Calculated properties

r2SCAN-D4//ωB97X-D3(BJ) predicts that the gas-phase reaction In(CH3)2I + HI → In(CH3)I2 + CH4 has an enthalpy change from reactants to products at 298 K of -162.1 kJ/mol. r2SCAN gives an In atom (bonded to 5 O and 1 H; to 5 O without the defect; 2.25 Å from the defect) at interstitial H (charge -1; as H on metal; nearest metals Ga at 1.7 Å, In at 2.3 Å, Ga at 2.9 Å, Ga at 3.2 Å and In at 3.3 Å) in amorphous In-Ga-O with In:Ga = 3:1 (remark: such values missed their lab check, which had only other elements; a learned potential made the glass; usually not the lowest form at this charge) a ¹¹⁵In quadrupole coupling C_Q (eQV_zz/h) of -119 MHz and an electric-field-gradient (EFG) asymmetry η of 0.73. r2SCAN gives an O atom (bonded to 1 In and 2 Ga; to 1 In, 2 Ga and 1 Zn without the defect; 2.08 Å from the defect) at an O vacancy (charge 0; the missing O was bonded to 2 In, 1 Ga and 1 Zn; nearest metals Ga at 2.2 Å, Zn at 2.2 Å, In at 2.3 Å, In at 2.6 Å and In at 3.0 Å) in In-Ga-Zn oxide (amorphous, 2:1:1 metal atomic ratio) (remark: such values missed their lab check; a learned potential made the glass; includes a lasting rearrangement of the glass) a ¹⁷O C_Q of 3.55 MHz and an electric-field-gradient (EFG) asymmetry η of 0.83. ωB97X-D3(BJ) gives the gas-phase reaction MoO(OH)Cl3 + H2O → MoO(OH)2Cl2 + HCl a ΔS‡(298 K, 1 bar) relative to separated reactants on the singlet surface of -164.9 J/(mol K) and a zero-point vibrational energy contribution to the enthalpy of activation from separated reactants along the singlet path of -0.8 kJ/mol. RPBE on r2SCAN geometries gives dissolved Ge in W2C in P-31m (rich limits set by the pure elements or spontaneous vacancies, ignoring other compounds) (remark: the same calculation in r2SCAN missed its lab check) an equilibrium activation energy for diffusion by the W vacancy mechanism, relative to its most stable site (W-rich limit) of 3.16 eV and an equilibrium activation energy Q for diffusion via W vacancies in the C-rich limit, measured from its lowest-energy site of 3.11 eV. LDA on r2SCAN+rVV10 geometries predicts that a shorted capacitor of wurtzite Al0.67Sc0.33N (0001) on Pt(111) and under Au(111) (8 cation planes thick, ordered alloy with zigzag chains of the rarer cation, fcc Pt and fcc Au strained to fit the film, abrupt single-domain model, at the bottom electrode) (remark: the same calculation in r2SCAN+rVV10 missed its lab check; includes any change in the interface's bonding) has a ferroelectric modulation of the electron barrier height (polarisation away from minus towards the electrode) of -0.31 eV. DD-r2SCAN predicts that Fe on Ga's site next to In on Ga's site in wurtzite GaN in P63mc (net spin 5 μB at charge 0 and 4 μB at charge -1, in a metastable form at charge -1) (remark: such values missed their lab check) has an Eem for electron capture at q = 0 (vertical, if radiative) of 0.06 eV, a vertical optical ionization energy, electron to the conduction band, initial charge state -1 of 1.16 eV, a vertical emission energy for radiative hole capture at charge state -1 of 2.53 eV and a vertical photoionization energy for hole emission from charge state 0 of 3.64 eV. PBEsol predicts that an α-In2Se3-type monolayer of GaInTe3 (Te-Ga-Te-In-Te from the bottom) (relative to the polar form with its fourfold metal at the bottom, AbCaB form (both metals sixfold, middle anion centred), on the polar lattice) (remark: not checked against measurements; the gap closes away from the polar form, so it's sensitive to the k-mesh) has a ΔE relative to the polar phase of 354.03 meV per 5-atom cell. G0W0@ωB97X-D3(BJ)//ωB97X-D3(BJ) predicts that gaseous CoCl2(OMe2) (name: dichloro(dimethyl ether)cobalt) (remark: not checked against measurements) has an electron binding energy of occupied level 31, numbered downward from the highest with degenerate levels taken together of 24.0 eV, an electron binding energy of occupied level 32, numbered downward from the highest with degenerate levels taken together of 24.2 eV, an electron binding energy of occupied level 33, numbered downward from the highest with degenerate levels taken together of 24.4 eV and an electron binding energy of occupied level 34, numbered downward from the highest with degenerate levels taken together of 33.7 eV. r2SCAN with HSE06 band edges predicts that O-site Se in ZrSiO4 in I41/amd (growth conditions chosen to minimise the dopant's formation energy, chemical potentials of -0.21 eV (Se) and -3.58 eV (O) referenced to the elements) (remark: an unsure finite-size correction; not checked against measurements) has a formation energy in the +6 charge state with the Fermi level at the valence band maximum of -6.51 eV, a formation energy in the +5 charge state with the Fermi level at the valence band maximum of -5.52 eV and a formation energy in the +4 charge state with the Fermi level at the valence band maximum of -4.38 eV. r2SCAN on HSE06 geometries gives Al on Ti's site next to Y on Ti's site in anatase TiO2 in I41/amd (charge -1, spin 1/2, about Cs symmetry, nucleus: Y with 6 O at 2.12 to 2.34 Å, part of the defect, 2.34 Å from the atom with the most spin) (remark: this charge is never the stable one; the isotropic part lacks core polarization) an A_iso(⁸⁹Y) of 5.40 MHz and a ⁸⁹Y dipolar hyperfine coupling constant T (A∥ = A_iso + 2T) of -0.51 MHz. HSE06 gives Al-site Ga complexed with Al-site Ti in 2H-AlN (charge 0, spin 1/2, about C1 symmetry, nucleus: Al with 4 N at 1.87 to 1.90 Å, 3.15 Å from the atom with the most spin) an aluminum-27 nuclear quadrupole coupling eQV_zz/h of 1.80 MHz, an EFG asymmetry (Vxx − Vyy)/Vzz of 0.68, a spin density integrated over the atom's Voronoi cell of 0.004 electrons, a s contribution to the site's PAW-sphere spin magnetisation of 0.001 electrons and a p-projected spin magnetization within the atom's PAW sphere of 0.002 electrons. HSE06 on r2SCAN geometries predicts that a Zn atom (bonded to 4 O; 2.54 Å from the defect) at interstitial H (charge -1; as a hydroxyl; nearest metals In at 2.5 Å, In at 2.5 Å, Zn at 2.5 Å, In at 2.8 Å and In at 3.0 Å) in In-Ga-Zn oxide (amorphous, 4:1:1 metal atomic ratio) (remark: such values missed their lab check; a learned potential made the glass; metals trap two of the electrons, and in HSE06 such forms are almost never as stable as charge +1; includes a lasting rearrangement of the glass) has a ⁶⁷Zn C_Q of -22.8 MHz. HSE06 on r2SCAN geometries predicts that an O atom (bonded to 4 In; 3.65 Å from the defect) at interstitial H (charge +1; as a hydroxyl; nearest metals In at 2.5 Å, In at 2.5 Å, In at 2.8 Å, In at 3.0 Å and In at 3.1 Å) in amorphous In-Ga-O with In:Ga = 2:1 (remark: such values missed their lab check; a learned potential made the glass) has a ¹⁷O C_Q of 1.95 MHz. optB86b-vdW on r2SCAN geometries gives Nb-site vanadium in Nb4N3 in I4/mmm (lowest-energy inequivalent site) an atomic magnetic moment of vanadium of 0 μB. r2SCAN molecular dynamics predicts that the recoil ejection of AlCl from the surface of Cl-modified Al(110) (4.4 Cl nm⁻² added to the bare surface) (kick along the outward normal to the group fragment of 1 Al and 1 Cl as a whole with ligands that it shared with its neighbours, which has 7 Al-Al, 1 Al-Cl and 1 Cl-Al bonds to the surface and whose Al lies 2.12 Å below the highest atom, 0.90 nm² cell at 0 K, one trajectory after a recoil of 3.208 eV) has a greatest force pulling the fragment of 1 Al and 1 Cl back of 2.42 eV/Å, a rise of the fragment of 1 Al and 1 Cl at the greatest force of 0.60 Å, an angle of its flight from the normal (as the fragment of 1 Al and 1 Cl comes clear) of 15 degrees, a kinetic energy of its lateral motion (as the fragment of 1 Al and 1 Cl comes clear) of 0.01 eV, a kinetic energy of its rotation and vibration (as the fragment of 1 Al and 1 Cl comes clear) of 0.13 eV and a kinetic energy of the slab (as the fragment of 1 Al and 1 Cl comes clear) of 0.40 eV. binary-encounter-Bethe (BEB) theory on G0W0 levels//ωB97X-D3(BJ) gives gaseous AlH(OH2) (name: aquahydridoaluminium) (remark: not checked against measurements; a structure keeps a stray imaginary mode) a σ_ion (total, electron impact, 8 eV) of 0.481 Å², a σ_ion (total, electron impact, 10 eV) of 1.55 Å², a σ_ion (total, electron impact, 12 eV) of 2.46 Å², a σ_ion (total, electron impact, 15 eV) of 3.76 Å², a σ_ion (total, electron impact, 20 eV) of 5.32 Å² and a σ_ion (total, electron impact, 30 eV) of 6.96 Å². harmonic transition-state theory on RPBE//rev-vdW-DF2 gives the reaction Mo((CH3)3CN)2Cl2* → Mo((CH3)3CN)2Cl* + Cl* on Mo(110) precovered with 2.3 (CH3)3CN per nm² (supercell area of 1.75 nm²) (remark: the saddle has no imaginary mode on a rigid slab; may be too fast, as any rise to the separated fragments isn't counted) a log10 γ (reaction probability per gas-phase collision with the surface, no blocking by the layer, 300 °C) of -23.9. r2SCAN on HSE06 geometries predicts that Ga-site Pd in zinc-blende GaAs in F-43m (charge 0, spin 3/2, about Td symmetry, nucleus: As with 4 Ga at 2.45 to 2.46 Å, 6.18 Å from the atom with the most spin, mean of 12 alike) (remark: the ground state is unsure) has an eQV_zz/h at the ⁷⁵As nucleus of 5.73 MHz and a spin density integrated over the atom's Voronoi cell of 0.033 electrons. optB86b-vdW on r2SCAN geometries gives V on Sc's site in ScAl in Pm-3m (rich limits set by the pure elements or spontaneous vacancies, ignoring other compounds) (remark: not checked against measurements) a V impurity formation energy in the Sc-rich limit, referenced to bulk V of 1.53 eV and a V impurity formation energy in the Al-rich limit, referenced to bulk V of 0.58 eV. r2SCAN gives P at an interstitial site in TiAlN2 in I41/amd (another low-energy site, P kicks out an N and takes its site, P next to 3 Al, 3 Ti and 2 N, host N displaced off lattice sites, 0.08 Å from the nearest ideal N site) a QTAIM atomic charge q(P) of -1.89 e and a volume of the P atom's Bader basin of 17.8 Å3. HSE06 predicts that Hf-site Mg complexed with Hf-site Nb in m-HfO2 (charge 0, spin 1/2, about C1 symmetry, nucleus: O with 3 Hf at 2.03 to 2.16 Å, 2.88 Å from the atom with the most spin) (remark: this charge is never the stable one) has a ¹⁷O principal hyperfine coupling constant (smallest in magnitude) of 0.20 MHz, a ¹⁷O HFC principal value Aii (second largest in magnitude) of 0.54 MHz, a ¹⁷O principal hyperfine coupling constant (largest in magnitude) of -14.6 MHz and a core correction A1c to the ¹⁷O Fermi-contact hyperfine coupling of 4.07 MHz. r2SCAN-D4//rev-vdW-DF2 predicts that gaseous Er2(OtBu)2(C5H5)4 in the saturated vapor over solid Er2(OtBu)2(C5H5)4 (P21/c molecular crystal with 2 formula units in the primitive unit cell) (remark: the same calculation in rev-vdW-DF2 missed its lab check on differences between like compounds; melting and decomposition are ignored; this method overstates metal-organics' vapor pressures, on average over tenfold; a very soft mode may overstate the entropy and pressure) has a mole fraction in the saturated vapor at a total pressure of 1 Torr of 0.27. rev-vdW-DF2 gives a Pb adatom on bare RuAl(110) (remark: the same calculation in r2SCAN+rVV10 missed its lab check on barriers) an Ed (hopping, easiest direction) of 0.510 eV and an Ed (hopping, second easiest direction) of 0.521 eV. r2SCAN+rVV10 predicts that acetylacetone (enol) adsorbed on bare tetragonal SrTiO3(001), TiO2-ended (coverage 0.83 per nm², intact) (remark: the real surface's reconstruction is left out; at best metastable, as a reacted form is lower in r2SCAN+rVV10) has a net Bader charge of the adsorbate of -0.09 e and an adsorption-induced change in vacuum level, ΔE_vac of -0.12 eV. r2SCAN gives an O atom (bonded to 1 In, 2 Ga and 1 Zn; 2.53 Å from the defect) at an O vacancy with one H 4.0 Å away (charge +1; as H on metal; the missing O was bonded to 1 In and 2 Zn; the metals nearest to the vacant site are Zn at 1.8 Å, In at 2.2 Å, Zn at 2.3 Å, In at 2.8 Å and Ga at 3.1 Å) in amorphous InGaZnO4 (cooled at 270 K/ps) (remark: such values missed their lab check; a learned potential made the glass; includes a lasting rearrangement of the glass) a ¹⁷O C_Q of 1.76 MHz and an electric-field-gradient (EFG) asymmetry η of 0.09. HSE06 predicts that a Hf atom (bonded to 7 O at 2.01 to 2.71 Å and 1 N at 2.25 Å; at the SiO2/HfO2 interface nearest the channel's upper face) in a stack of HfO2/N-incorporated SiO2 on (001) silicon (remark: one small model of the interface) has a q_IAO(Hf) in the ground state of 1.60 e. r2SCAN gives an O atom (bonded to 1 In, 1 Ga and 1 Zn; 3.62 Å from the defect) at an O vacancy holding one H (charge -1; as H on metal; the missing O was bonded to 1 In and 2 Zn; nearest metals Zn at 1.6 Å, Zn at 1.8 Å, In at 1.8 Å, In at 2.8 Å and Zn at 2.8 Å) in In-Ga-Zn oxide (amorphous, 1:1:4 metal atomic ratio) (remark: not checked against measurements; a learned potential made the glass; metals trap two of the electrons, and in HSE06 such forms are almost never as stable as charge +1; without the cell's charged background, about 0.2 eV higher per unit of positive charge; with the core hole its sign may differ) an O 1s binding energy shift in the initial-state approximation, relative to the O mean in the pristine film of -0.45 eV and an initial-state ΔBE(O 1s) vs. the same atom without the defect of -0.23 eV. PBEsol + Kubo-Greenwood gives Cu randomly substituted for Al in Al3Sc in Pm-3m (8% of Al sites, equivalent to 5.8 per 100 total lattice sites, no thermal vibrations, isotropic average) a residual resistivity ρ0 of 23.4 μΩ-cm and a ρ_res/c (c = defect concentration) of 4.1 μΩ cm per % of sites. r2SCAN gives an H atom (neighbours In at 1.89 Å (which has 5 O), In at 1.98 Å (5 O), In at 2.00 Å (5 O); nearest O at 2.39 and 2.39 Å) at an O vacancy with one H 4.1 Å away (charge +1; as H on metal; the missing O was bonded to 4 In; the metals nearest to the vacant site are In at 2.2 Å, In at 2.3 Å, In at 2.5 Å, In at 2.7 Å and Zn at 2.9 Å) in amorphous In-Zn-O with In:Zn = 5:1 (remark: such values missed their lab check, which had only other elements; a learned potential made the glass) a ²H C_Q of -0.043 MHz and an electric-field-gradient (EFG) asymmetry η of 0.41. r2SCAN-D4//ωB97X-D3(BJ) gives the gas-phase insertion ScBr3 + GeH2 → Sc(GeH2Br)Br2 (remark: the same calculation in ωB97M-V missed its lab check on transition metals' reaction enthalpies; the bond is only partly broken in the product) an enthalpy change from reactants to products at 298 K of -159.8 kJ/mol. rev-vdW-DF2//r2SCAN+rVV10 gives the reaction Si2H6(g) → SiH3* + SiH3* (dissociative adsorption) at the two atoms of one dimer (bare Ge and bare Ge) on Ge0.875Sn0.125(001) 2×1 surface with spectator H adatoms away from the reaction site, its in-plane lattice fixed to that of Ge (−1.9% strain) (2.56 nm² supercell) (remark: not checked against measurements; one random arrangement of the alloy) a pre-reaction adsorption energy, negative when bound of -0.39 eV and an overall reaction energy, from the separated reactants to the product of -1.62 eV.